Computed values

| Formula | Method | Remark | Result |
|---|---|---|---|
| B-doped a-Ti0.50Si0.50/Si contact (wide-cell sample 1, dopant on Si site 1 in plane 3, with 4 Si neighbors) | a tunnelling model on r2SCAN (VASP, unrelaxed) | - | common logarithm of the specific contact resistance ρc in Ω·cm² -8.81 |
| the insertion of Ga(CH3) into H3Si-SiH3 | HSE06 (Psi4) | - | triplet energy of the inserting species relative to its singlet 208.04 kJ/mol |
| sample 17 of the junction between amorphous Ti0.50(Si,Ge)0.50 and the underlying Si0.5Ge0.5 with one P atom in an interstice of the film (site 3, coordination shell of 2 Ti, 2 Ge and 2 Si) | r2SCAN (VASP, unrelaxed, k points: 2) | - | E_seg relative to the bulk -0.13 eV; ΔSBH for electrons 0.014 eV |
| oxygen on Rh(111) | r2SCAN (VASP, four layers) | - | adsorption energy of oxygen at a coverage of 1/4 ML -2.08 eV; ν⊥(O) at 1/4 ML 484 cm⁻¹ |
| Σ9(114) Mo with C_i at GB site 1 | r2SCAN (CP2K, on a learned potential's structure, mesh ang: 28, transmission mesh ang: 130) | - | specific resistance 1.024 fΩ m² |
| single C hop via Si⁰-Si²⁺-O (Si(001)/SiO2 interface, model B, entry #38, r(Si-Si) = 2.33 Å, θ(Si-O-Si) = 147°) | r2SCAN (CP2K, relaxed, arrangements: 3, test path: True) | - | migration energy 2.57 eV |
| Σ9(114) W with Cl_i at GB site 1 | r2SCAN (CP2K, on a learned potential's structure, mesh ang: 28, transmission mesh ang: 130) | - | specific resistance 1.728 fΩ m² |
| Se for Si in plane 3 (site 2, with 4 Si as neighbours) at a contact of amorphous Ni0.50Si0.50 on Si, sample 4 | r²SCAN | - | dopant-induced volume change ΔV 5.22 Å3; E_res after dopant removal 0.00069 eV; unsigned residual change in volume following dopant removal 0.32 Å3 |
| chemisorbed oxygen on Ru/Ir(111) capped with one monolayer of Ir (+1% strain) | BEEF-vdW (Quantum ESPRESSO, free layers: 2, k points: 12, layers: 4) | - | adsorption energy of oxygen at a coverage of 1/4 ML -1.50 eV; adsorbate-induced work function change at 1/4 ML 0.13 eV |
| Si migration along the Si¹⁺–O–Si⁴⁺ path at the Si(110)/SiO2 interface under +1.7% strain (model A, across 28, ∠Si–O–Si = 150°) | HSE06 (VASP, on a learned potential's structure, mesh: 2) | - | total-energy change for the migration step 1.14 eV |
| a (10-12) grain boundary in Ru with C in hole 1 and O for its roomy atom | r2SCAN (our DFT code, on a learned potential's structure, cutoff ev: 600, lead ang: 30, mesh ang: 28, transmission mesh ang: 130) | - | specific resistance 1.011 fΩ m² |
| Se for Si in the film (site 8, with 5 Ti and 4 Si as neighbours) at a contact of amorphous Ti0.50Si0.50 on Si, wide sample 10 | HSE06 + SOC | - | E_seg relative to the bulk -1.41 eV; ΔSBH for electrons -0.006 eV |
| oxygen adsorbed on a single atomic layer of cobalt on rhodium (111) subjected to -4% strain | r2SCAN (our DFT code, free layers: 2, k points: 12, layers: 4) | may be unconverged | adsorbate-induced work function change at 1/4 ML 0.40 eV |
| substitutional In on Si site 10, coordinated by 4 Ti and 3 Si, on the film side of the interface between Si and amorphous Ti0.50Si0.50 (wide sample 10) | a tunnelling model on HSE06 + SOC | - | common logarithm of the specific contact resistance ρc in Ω·cm² -8.51 |
| Σ11(113) iridium grain boundary interstitially co-doped with silicon at site 1 and boron at sites 2 and 3 in a 2-fold cell | r2SCAN (CP2K, on a learned potential's structure, mesh ang: 28, transmission mesh ang: 130) | - | specific resistance 1.059 fΩ m² |
| C dopant occupying Si site 3 in plane 2 of an amorphous Ti0.50Si0.50 contact to Si (1 Ti and 4 Si nearest neighbors, sample 4) | HSE06 + SOC | - | E_seg relative to the bulk 0.14 eV; ΔSBH for electrons 0.04 eV |
| F2(HO)Si-OSiF3 | CCSD(T) at the basis limit | - | energy change on reaction with one CF radical -0.984 eV |
| monolayer Pt/Au(111) surface with adsorbed oxygen | the mean of r2SCAN and BEEF-vdW | - | adsorption energy of oxygen at a coverage of 1/4 ML -1.51 eV; differential Ead of O (θ from 1/4 to 1/2 ML) -0.93 eV; E_ads(O) from 1/2 to 1 ML 0.36 eV; adsorbate-induced work function change at 1/4 ML -0.08 eV; ν⊥(O) at 1/4 ML 387 cm⁻¹; energy change on swapping the surface and subsurface layers under oxygen 0.39 eV atom⁻¹ |
| Ru grain boundary on (10-12) with interstitial hole 1 occupied by O | r²SCAN | - | ΔE_seg per defect -2.07 eV; specific grain-boundary energy -0.93 J m-2; volume expansion per unit boundary area 0.511 Å; specific resistance 0.749 fΩ m² |
| hop of one sulfur atom along the Si¹⁺–O–Si⁴⁺ linkage at the interface of (110)-oriented silicon with SiO2 (model C, crossing path 10, Si–O–Si angle of 135°) | r2SCAN (CP2K, relaxed) | - | migration energy 0.83 eV |
| a (10-13) grain boundary in Ru with S in hole 1 | r2SCAN (our DFT code, on a learned potential's structure, coarse mesh) | - | ΔE_seg per defect -0.82 eV |
| As dopant occupying Si site 2 in plane 2 of an amorphous Ti0.50Si0.50 contact to Si (1 Ti and 4 Si nearest neighbors, sample 26) | r²SCAN | - | dopant-induced volume change ΔV 4.13 Å3; E_res after dopant removal 0.0014 eV; unsigned residual change in volume following dopant removal 0.10 Å3 |
| oxygen on a monolayer of Pt on Ag on Pt(111) | the mean of r2SCAN and BEEF-vdW | - | adsorption energy of oxygen at a coverage of 1/4 ML -1.04 eV; ν⊥(O) at 1/4 ML 458 cm⁻¹; energy change on swapping the surface and subsurface layers under oxygen 0.38 eV atom⁻¹ |
| B-on-Ge defect in atomic layer 2 (site 2, next to 2 Ge and 2 Si atoms) of the Si0.5Ge0.5/amorphous Ti0.62(Si,Ge)0.38 junction, sample 1 | r2SCAN (VASP, unrelaxed, k points: 2) | - | E_seg relative to the bulk -0.05 eV; ΔSBH for electrons 0.297 eV |